HSE06 + transition-state theory with a kT/h prefactor gives a Si dangling bond bonded to two O atoms and one Si atom near the interface between SiO₂ and Si(001) in model 2 (0.9 Å into the amorphous SiO2 from interface 1, total charge 0, reaction: Si-H → bare Si + H in a nearby bond) (remark: one path at one site in one model; more than one step, with one saddle converged; this method missed its lab check) a log10 of the ZPE-corrected forward rate constant in s⁻¹ at 125 °C of -24.7, a log10 of the ZPE-corrected forward rate constant in s⁻¹ at 400 °C of -9.1, a base-10 logarithm of the reverse rate constant (s⁻¹) including zero-point energy at 125 °C of 8.8 and a base-10 logarithm of the reverse rate constant (s⁻¹) including zero-point energy at 400 °C of 10.7. HISS + transition-state theory with a kT/h prefactor gives an O dangling bond (backed by one Si) near the interface of SiO2 on the polar faces of 4H-SiC (3.3 Å into the amorphous SiO2 from interface 1, the Si face, (0001), of 4H-SiC against SiO2, total charge 0, reaction: O-H + H′2 → O-H′ + HH′) (remark: one path at one site in one model; the same calculation in HSE06 missed its lab check) a log10 of the ZPE-corrected forward rate constant in s⁻¹ at 125 °C of -29.1, a log10 of the ZPE-corrected forward rate constant in s⁻¹ at 400 °C of -11.7, a base-10 logarithm of the reverse rate constant (s⁻¹) including zero-point energy at 125 °C of -30.0 and a base-10 logarithm of the reverse rate constant (s⁻¹) including zero-point energy at 400 °C of -12.3. r²SCAN+rVV10 + transition-state theory with a kT/h prefactor predicts that a Ga dangling bond back-bonded to three N atoms near the interface of Si₃N₄ on the polar faces of GaN (0.6 Å into the GaN from interface 1, the Ga face, (0001), of GaN against Si3N4, total charge 0, reaction: among the atoms of Ga-H + HF, a step that breaks Ga-H, Ga-F, Si-F and N-H and forms Ga-F and H-H) (remark: one path at one site in one model; a more direct path may be much lower; not checked against measurements) has a log10 of the ZPE-corrected forward rate constant in s⁻¹ at 125 °C of -5.1, a log10 of the ZPE-corrected forward rate constant in s⁻¹ at 400 °C of 2.5, a base-10 logarithm of the reverse rate constant (s⁻¹) including zero-point energy at 125 °C of -0.3 and a base-10 logarithm of the reverse rate constant (s⁻¹) including zero-point energy at 400 °C of 5.3. HSE06 + transition-state theory with a kT/h prefactor predicts that vacant O site near the boundary between non-crystalline HfO₂ and non-crystalline In₂O₃ (5.4 Å into the amorphous HfO2 from interface 1, total charge +1, reaction: H in the O vacancy → the vacancy + H on a nearby anion) (remark: one path at one site in one model; an end point may not be fully relaxed; not checked against measurements) has a log10 of the ZPE-corrected forward rate constant in s⁻¹ at 125 °C of -16.2 and a log10 of the ZPE-corrected forward rate constant in s⁻¹ at 400 °C of -4.1. HISS + transition-state theory with a kT/h prefactor gives an unsaturated Si bond with three Si back-bonds near the SiO₂/Si₀.₇₅Ge₀.₂₅(001) interface, Si₀.₇₅Ge₀.₂₅ being strained to Si (0.8 Å into the Si0.75Ge0.25 from interface 2, total charge 0, reaction: Si-H → bare Si + H on a nearby anion) (remark: one path at one site in one model; the same calculation in HSE06 missed its lab check) a log10 of the ZPE-corrected forward rate constant in s⁻¹ at 125 °C of -25.5 and a log10 of the ZPE-corrected forward rate constant in s⁻¹ at 400 °C of -9.6. HSE06 + transition-state theory with a kT/h prefactor predicts that a regular Si-O bond near the interface of amorphous SiO2 on amorphous InGaZnO4 (model 2) (2.1 Å into the amorphous SiO2 from interface 1, total charge 0, reaction: Si-O + H2O → Si-OH + H-O) (remark: one path at one site in one model; may include a change elsewhere in the stack; not checked against measurements) has a log10 of the ZPE-corrected forward rate constant in s⁻¹ at 125 °C of -7.1, a log10 of the ZPE-corrected forward rate constant in s⁻¹ at 400 °C of 1.3, a base-10 logarithm of the reverse rate constant (s⁻¹) including zero-point energy at 125 °C of -0.2 and a base-10 logarithm of the reverse rate constant (s⁻¹) including zero-point energy at 400 °C of 5.4. HSE06 + transition-state theory with a kT/h prefactor predicts that silicon dangling bond backed by one germanium, one oxygen and one silicon atom near the interface of HfO₂/SiO₂ on Si₀.₇₅Ge₀.₂₅(001) strained to the silicon lattice (0.6 Å into the Si0.75Ge0.25 from interface 1, the upper (001) face of Si0.75Ge0.25 against SiO2, total charge 0, reaction: Si-H + HF → Si-F + H2) (remark: one path at one site in one model; more than one step, with one saddle converged; not checked against measurements) has a log10 of the ZPE-corrected forward rate constant in s⁻¹ at 125 °C of 4.1, a log10 of the ZPE-corrected forward rate constant in s⁻¹ at 400 °C of 7.9, a base-10 logarithm of the reverse rate constant (s⁻¹) including zero-point energy at 125 °C of -17.5 and a base-10 logarithm of the reverse rate constant (s⁻¹) including zero-point energy at 400 °C of -4.8. RPBE + transition-state theory with a kT/h prefactor predicts that a Si dangling bond back-bonded to three Si atoms near the HfSiO₄/Si(001) interface (0.5 Å into the Si from interface 2, the lower (001) face of Si against HfSiO4, total charge 0, reaction: Si-H → bare Si + H in a nearby bond) (remark: one path at one site in one model; the same calculation in HSE06 missed its lab check) has a log10 of the ZPE-corrected forward rate constant in s⁻¹ at 125 °C of -15.0, a log10 of the ZPE-corrected forward rate constant in s⁻¹ at 400 °C of -3.4, a base-10 logarithm of the reverse rate constant (s⁻¹) including zero-point energy at 125 °C of 7.5 and a base-10 logarithm of the reverse rate constant (s⁻¹) including zero-point energy at 400 °C of 9.9. HISS + transition-state theory with a kT/h prefactor predicts that V_O defect in the interface region of GeO₂ on Ge(001) (0.6 Å into the amorphous GeO2 from interface 1, total charge 0, reaction: Ge-Ge + HF → Ge-F + H-Ge) (remark: one path at one site in one model; the bonds that change differ from those named; may include a change elsewhere in the stack; not checked against measurements) has a log10 of the ZPE-corrected forward rate constant in s⁻¹ at 125 °C of -1.5 and a log10 of the ZPE-corrected forward rate constant in s⁻¹ at 400 °C of 4.6. r²SCAN+rVV10 + transition-state theory with a kT/h prefactor predicts that vacant O site near the boundary between non-crystalline Al₂O₃ and non-crystalline InGaZn₄O₇ (6.7 Å into the amorphous InGaZn4O7 from interface 2, total charge 0, reaction: the O vacancy + H2 → 2 H on its cations) (remark: one path at one site in one model; not checked against measurements) has a log10 of the ZPE-corrected forward rate constant in s⁻¹ at 125 °C of 5.1 and a log10 of the ZPE-corrected forward rate constant in s⁻¹ at 400 °C of 8.5. r²SCAN + transition-state theory with a kT/h prefactor gives an O vacancy near the interface of amorphous HfO2 on amorphous In3GaZn2O8 (6.3 Å into the amorphous In3GaZn2O8 from interface 2, total charge +1, reaction: H in the O vacancy → the vacancy + H on a nearby anion) (remark: one path at one site in one model; not checked against measurements) a log10 of the ZPE-corrected forward rate constant in s⁻¹ at 125 °C of -3.0 and a log10 of the ZPE-corrected forward rate constant in s⁻¹ at 400 °C of 3.7. r²SCAN+rVV10 + transition-state theory with a kT/h prefactor predicts that an As dangling bond with one As, one Ga and one In back-bond near the Al₂O₃/As-terminated In₀.₅Ga₀.₅As(001) interface (1.4 Å into the In0.5Ga0.5As from interface 2, the lower As-terminated (001) face of In0.5Ga0.5As against Al2O3, total charge 0, reaction: As• + NH3 → As-NH2 + H) (remark: one path at one site in one model; the bonds that change differ from those named; the released atom ends up bonded, not free; not checked against measurements) has a log10 of the ZPE-corrected forward rate constant in s⁻¹ at 125 °C of 3.2 and a log10 of the ZPE-corrected forward rate constant in s⁻¹ at 400 °C of 7.4. HSE06 + transition-state theory with a kT/h prefactor gives vacant O site near the boundary between non-crystalline HfO₂ and non-crystalline InGaZn₄O₇ (2.9 Å into the amorphous InGaZn4O7 from interface 2, total charge +1, reaction: H in the O vacancy → the vacancy + H on a nearby anion) (remark: one path at one site in one model; an end point may not be fully relaxed; may include a change elsewhere in the stack; more than one step, with one saddle converged; not checked against measurements) a log10 of the ZPE-corrected forward rate constant in s⁻¹ at 125 °C of 0.5, a log10 of the ZPE-corrected forward rate constant in s⁻¹ at 400 °C of 5.8, a base-10 logarithm of the reverse rate constant (s⁻¹) including zero-point energy at 125 °C of 5.3 and a base-10 logarithm of the reverse rate constant (s⁻¹) including zero-point energy at 400 °C of 8.7.